Simulation summary

formula; space group; system; functional; remark; surface energy [J/m²]
HfTi2Ge; Cmcm, no. 63; (0 0 1) surface; r2SCAN+rVV10; -; 2.33
Cu2HgGeTe3S; Cm, no. 8; (1 0 -1) surface; r2SCAN+rVV10; -; 0.50
TiW7; P4/mmm, no. 123; (1 1 1) surface; r2SCAN; -; 3.81
Ho2HgO4; C2/m, no. 12; (2 0 1) surface; r2SCAN; -; 0.74
In5SnSb3Te; C222_1, no. 20; (0 4 1) surface; r2SCAN+rVV10; -; 0.58
stannite CuZn2GaSe4; -; (1 0 1) surface; r2SCAN; -; 0.52
Cr5B3; I4/mcm, no. 140; (1 1 1) surface, no spin; r2SCAN; -; 3.84
BaIn6Sn; P4/mmm, no. 123; (1 1 1) surface; r2SCAN; -; 0.50
Ca4Mg3H14; P-62m; (10-12) surface; r2SCAN; -; 0.68
CrHf15O32; P1, no. 1; (1 -1 1) surface; r2SCAN; may be polar; 1.54
Mg8Hg4Zn4SeS15; Cm, no. 8; (1 0 -1) surface; r2SCAN; -; 0.52
Ni5Pt; Cmmm, no. 65; (1 5 1) surface; r2SCAN; -; 2.19
Zr3AlC; Cmcm, no. 63; (0 0 1) surface; r2SCAN; -; 1.95
Hf3InN; Cmcm, no. 63; (1 3 0) surface; r2SCAN; -; 1.75
LiAgTiF6; P321; (11-21) surface; r2SCAN; may be polar; 0.31
TaNb4Sb4; I4/m, no. 87; (1 1 0) surface; r2SCAN; -; 0.75